Calculated properties

wurtzite GaN in #186, v_N-Sc_Ga associate, charge -1, spin 1, about Cs symmetry, nucleus: N with 4 Ga at 1.94 to 1.99 Å, 4.33 Å from the atom with the most spin, mean of 2 alike
functional: DD-PBE0 on HSE06 geometries
remark: the ground state is unsure
isotropic ¹⁴N hyperfine coupling a: 7.70 MHz
axial ¹⁴N hyperfine coupling b (A∥ = a + 2b): 0.88 MHz
quadrupole coupling eQVzz/h of ¹⁴N: 0.18 MHz
net spin on the atom (in its Voronoi cell): 0.036 electrons

w-AlN, Sc_Al-S_N associate, charge 0, spin 1/2, about Cs symmetry, nucleus: N with 4 Al at 1.87 to 1.91 Å, 5.34 Å from the atom with the most spin
functional: r2SCAN on HSE06 geometries
remark: rough, as it's sensitive to the k-mesh; in a test radical the isotropic part was over 25% off the all-electron value
isotropic ¹⁴N hyperfine coupling a: 5.32 MHz
axial ¹⁴N hyperfine coupling b (A∥ = a + 2b): 0.18 MHz